Simulation summary

α-Al$_{2}$O$_{3}$, complex formed by a chlorine-for-oxygen substitution and a zinc-for-aluminum substitution, charge 0, atom: Cl with 3 Al at 2.13 to 2.23 Å, 1 Zn at 2.35 Å and 6 O at 2.69 to 2.75 Å, part of the defect
functional: HSE06 ΔSCF on r²SCAN geometries
remark: such values missed their lab check, which had only other elements
Cl 2p BE shift referenced to the chlorine-on-oxygen defect with charge +1: -0.80 eV